## PtTeSe/MoSSe van der Waals heterostructure
HSE06 with r²SCAN's spin-orbit shift results
theoretical energy gap of MoSSe: 1.94 eV
theoretical energy gap of PtTeSe: 1.13 eV

## InOBr on WS2
HSE06 with r²SCAN's spin-orbit shift results
theoretical energy gap of WS2: 2.04 eV
theoretical energy gap of InOBr: 3.65 eV

## InOBr/PdSe2 van der Waals heterostructure
HSE06 with r²SCAN's spin-orbit shift results
theoretical energy gap of PdSe2: 2.25 eV
theoretical energy gap of InOBr: 3.65 eV

## YOBr/BiITe van der Waals heterostructure
HSE06 with r²SCAN's spin-orbit shift results
theoretical energy gap of BiITe: 1.17 eV
theoretical energy gap of YOBr: 5.89 eV

## PtSSe/MoxW1−xS2 (x = 0.75) van der Waals heterostructure
HSE06 with r²SCAN's spin-orbit shift results
theoretical energy gap of Mo0.75W0.25S2: 2.06 eV
theoretical energy gap of PtSSe: 2.11 eV

## LaOCl/Bi2Se3 van der Waals heterostructure
HSE06 with r²SCAN's spin-orbit shift results
theoretical energy gap of Bi2Se3: 0.915 eV
theoretical energy gap of LaOCl: 5.90 eV

## In2Se3-oct/SnS2 van der Waals heterostructure
HSE06 with r²SCAN's spin-orbit shift results
theoretical energy gap of SnS2: 2.46 eV
theoretical energy gap of In2Se3-oct: 1.50 eV

## AlOCl on MoSe2
HSE06 with r²SCAN's spin-orbit shift results
theoretical energy gap of MoSe2: 1.79 eV
theoretical energy gap of AlOCl: 7.51 eV

## WS2 on PdS2
HSE06 with r²SCAN's spin-orbit shift results
theoretical energy gap of PdS2: 2.21 eV
theoretical energy gap of WS2: 2.04 eV

## CF on MoS2
HSE06 with r²SCAN's spin-orbit shift results
theoretical energy gap of MoS2: 2.07 eV
theoretical energy gap of CF: 4.91 eV

## SrFI/arsenene van der Waals heterostructure
HSE06 with r²SCAN's spin-orbit shift results
theoretical energy gap of arsenene: 2.12 eV
theoretical energy gap of SrFI: 5.42 eV

## SnSe2 on MoSe2
HSE06 with r²SCAN's spin-orbit shift results
theoretical energy gap of MoSe2: 1.79 eV
theoretical energy gap of SnSe2: 1.45 eV

## GeSe/InSe van der Waals heterostructure
HSE06 with r²SCAN's spin-orbit shift results
theoretical energy gap of InSe: 2.39 eV
theoretical energy gap of GeSe: 1.82 eV

## CF/BiClTe van der Waals heterostructure
HSE06 with r²SCAN's spin-orbit shift results
theoretical energy gap of BiClTe: 1.54 eV
theoretical energy gap of CF: 4.91 eV

## HfNI on BiClTe
HSE06 with r²SCAN's spin-orbit shift results
theoretical energy gap of BiClTe: 1.54 eV
theoretical energy gap of HfNI: 1.37 eV

## PtSTe/HfSSe van der Waals heterostructure
HSE06 with r²SCAN's spin-orbit shift results
theoretical energy gap of HfSSe: 1.41 eV
theoretical energy gap of PtSTe: 1.23 eV